First-principles data

compound & case & theory & remark & binding energy of the W 4f7/2 photoemission line (zero at the Fermi level, calibrated using one measured line) [eV] & W 4f7/2 CLS relative to the substrate component [eV] & W 4f7/2 XPS shift due to initial-state effects, measured from the substrate's own peak [eV] & final-state contribution to the W 4f7/2 core-level shift relative to the substrate peak [eV] \\
\hline
pristine tungsten (110) substrate & surface W atom (bonded to 10 W, and to O and C of the adsorbate; 0.1 Å above the adsorbate-free surface's top heavy atom; one of 2 alike) beside intact adsorbed RuCpEt(CO)2, 0.88 nm⁻² coverage & r2SCAN ΔSCF on r2SCAN+rVV10 geometries & its lab check passed, but had no case like this & 31.31 & -0.08 & 0.08 & -0.16 \\